Zr<sub>3</sub>Mg (#221)
functional: DFT-r2SCAN
energy of formation: 0.0 eV per atom

CaY2ThTe6 (Pmc21)
functional: DFT-HSE06
calculated least direct gap: 0.81 eV